Simulation summary

## Cd2SiGeP2As2 (P1)
GGA-PBEsol results
volume per atom: 22.9 Å^3/atom

## MgLi₂SiS₄ (I-42m)
LDA results
formation energy: -1.26 eV per atom

## MgCr₅S₈ (I-4m2), neutral interstitial magnesium, 28-site supercell, all Δμ = 0 relative to the elemental phases
TM results
remark: doubtful: it includes the strain energy of another functional's geometry
E_form: -1.18 eV

## Cs₄Ca₄AsPSb₂ (I4mm)
HSE results
average electron effective mass: 0.23 m0

## Hf₄Ti₂Al₃C₃ (C2/c)
LDA results
mean density of states in a window of roughly ±0.4 eV centred on EF: 0.388 states/eV per atom

## RbCrSe₂ (R3m)
PBEsol+U results
magnetic moment: 0.75 μB per atom

## Ti₄GaC₂As (P-6m2), tantalum on the titanium site (site 2 of 2), 1-in-16 replacement
PET-MAD-S 1.6 (machine-learned potential) results
substitutional energy: 0.27 eV

## Zr4ZnInC2 (P-6m2), Au substituting for Zn, 1 in 4
SevenNet-l3i5 (machine-learned potential) results
substitutional energy: -0.59 eV